Calculations on VTaGe in Pnma, No. 62 with r²SCAN+D3(BJ)-ATM yield a D(E) averaged from about 0.4 eV below to about 0.4 eV above EF of 0.416 states/eV per atom.
With AM05, we obtain for substitutional As on the Ir site (AsIr) in B2 AlIr in Pm-3m, No. 221 (1 in 16) a D(E) averaged from about 0.4 eV below to about 0.4 eV above EF of 0.309 states/eV per atom.
With DFT (PBEsol), we obtain for substitutional Hg on the In site (HgIn) in InTa7 in Cmmm, No. 65 (16.7% Hg) a D(E) averaged from about 0.4 eV below to about 0.4 eV above EF of 0.833 states/eV per atom.
With HSE06 hybrid DFT, we obtain for a neutral Ru vacancy (VRu) (site 2 of 2) in Al4NiCoRu2 in P4/mmm, No. 123 (32-atom cell) (remark: doubtful: the average over energy may be far from the value at the Fermi level itself, and can even change the other way) a D(E) averaged from about 0.4 eV below to about 0.4 eV above EF of 0.205 states/eV per atom.
With HSE06 hybrid DFT, we obtain for Y21Se12Cl2 in P1, No. 1 (close pair) a D(E) averaged from about 0.4 eV below to about 0.4 eV above EF of 0.562 states/eV per atom.
With r2SCAN meta-GGA, we obtain for a neutral Sb vacancy (5-fold site) in HfSb2 in P4/nmm (24-atom cell) a D(E) averaged from about 0.4 eV below to about 0.4 eV above EF of 0.369 states/eV per atom.
With DFT-LDA, we obtain for substitutional Hf on the W site (HfW) in Cr2WNb in P4/mmm, No. 123 (1 in 8) a D(E) averaged from about 0.4 eV below to about 0.4 eV above EF of 0.734 states/eV per atom.
Calculations on a neutral Ti vacancy in Ti2CdC in P63/mmc (32-atom cell) with r2SCAN meta-GGA yield a D(E) averaged from about 0.4 eV below to about 0.4 eV above EF of 0.628 states/eV per atom.
With DFT (PBEsol), we obtain for Zr4TiHfN2 in C2/m, No. 12 a D(E) averaged from about 0.4 eV below to about 0.4 eV above EF of 0.656 states/eV per atom and a HfZr2N–TiZr2N mixing energy (Immm endmembers as reference) of 9.671 meV/atom.
Calculations on Hf substituting for Y (next to 3 N) in Y8CN3 in R-3m (1 in 32) with r²SCAN+SOC yield a D(E) averaged from about 0.4 eV below to about 0.4 eV above EF of 0.679 states/eV per atom.
Calculations on substitutional In on the Sn site (InSn) in SnGe11 in Cm, No. 8 (1 in 4) with optB88-vdW yield a D(E) averaged from about 0.4 eV below to about 0.4 eV above EF of 0.106 states/eV per atom.
With OFR2, we obtain for substitutional Lu on the In site (LuIn) in antiperovskite InSc3N in Pm-3m, No. 221 (25% Lu) (remark: doubtful: the average over energy may be far from the value at the Fermi level itself, and can even change the other way) a D(E) averaged from about 0.4 eV below to about 0.4 eV above EF of 0.691 states/eV per atom.
Calculations on F substituting for N (next to 6 Zr) in HfZr3N4 in P4/mmm (1 in 16) with DFT (PBEsol) yield a D(E) averaged from about 0.4 eV below to about 0.4 eV above EF of 0.351 states/eV per atom.
Calculations on Mo4W4Nb3 in C2/m, No. 12 with DFT (PBEsol) yield a D(E) averaged from about 0.4 eV below to about 0.4 eV above EF of 0.483 states/eV per atom.
Calculations on W substituting for V in NbV2C in Cmcm (1 in 12) with HSE06 hybrid DFT yield a D(E) averaged from about 0.4 eV below to about 0.4 eV above EF of 0.300 states/eV per atom.
With r²SCAN+SOC, we obtain for substitutional Rh on the Ti site (RhTi) in C54-titanium disilicide (25% Rh) a D(E) averaged from about 0.4 eV below to about 0.4 eV above EF of 0.345 states/eV per atom.
With r²SCAN+SOC, we obtain for substitutional Zn on the Au site (ZnAu) (site 4 of 5) in CuAu14Mg in P4/mmm, No. 123 (1 in 28) a D(E) averaged from about 0.4 eV below to about 0.4 eV above EF of 0.295 states/eV per atom.
Calculations on substitutional W on the Pd site (WPd) in MoSi2-type PdTi2 (1 in 9) with r2SCAN meta-GGA yield a D(E) averaged from about 0.4 eV below to about 0.4 eV above EF of 0.748 states/eV per atom.
Calculations on a neutral Sn vacancy (VSn) (site 1 of 3) in Sn3Cu2Au in P-3m1, No. 164 (36-atom cell) with r2SCAN meta-GGA yield a D(E) averaged from about 0.4 eV below to about 0.4 eV above EF of 0.342 states/eV per atom.
With r²SCAN+SOC, we obtain for substitutional C on the P site (CP) in CuPS in Pnma, No. 62 (1 in 8) a D(E) averaged from about 0.4 eV below to about 0.4 eV above EF of 0.211 states/eV per atom.
With optB88-vdW, we obtain for substitutional Sn on the P site (SnP) in hexagonal cuprous phosphide (1 in 6) a D(E) averaged from about 0.4 eV below to about 0.4 eV above EF of 0.185 states/eV per atom.
Calculations on a neutral Zn-on-Rh antisite in TaRhCoZn in I-4m2 (32-atom cell) with SOGGA yield a D(E) averaged from about 0.4 eV below to about 0.4 eV above EF of 0.488 states/eV per atom.
Calculations on Sc4C2Bi in R-3m, No. 166 with optB88-vdW yield a D(E) averaged from about 0.4 eV below to about 0.4 eV above EF of 0.612 states/eV per atom.
With r2SCAN meta-GGA, we obtain for substitutional Zn on the Sn site (ZnSn) (next to 6 Pd and 3 Pt) in SnPtPd in P-62m, No. 189 (1 in 9) a D(E) averaged from about 0.4 eV below to about 0.4 eV above EF of 0.317 states/eV per atom.